Computed values

With MACE-MPA-0 (machine-learned potential), we obtain for CuNi4Pt4 in I4/mmm, #139 (biaxial ε_∥ = -3%, (110) plane) an E(ε) − E(0) of 18.69 meV/atom and an average of the two in-plane principal stresses (tension taken as positive) of -7.994 GPa.